r²SCANh predicts that lithium pertechnetate (LiTcO$_4$) (Cmcm) (same cell size and shape as LiMnO$_4$) has a strong-absorption onset (α = 10 μm⁻¹) of 4.607 eV, an optical reflectance for 589 nm light of 14.01 %, a refractive index at 589 nm of 2.197, an extinction coefficient at 589 nm of 0.000, a refractive index at 193 nm of 1.395 and an extinction coefficient at 193 nm of 0.891.
PET-OMat-S (machine-learned potential) predicts that Hf$_3$NbO$_8$ (P$\bar{4}$m2) (-1.5% (001) biaxial strain) has an energy relative to the unstrained structure of 8.702 meV atom⁻¹ and an avg. in-plane stress (+ = tension) of -8.513 GPa.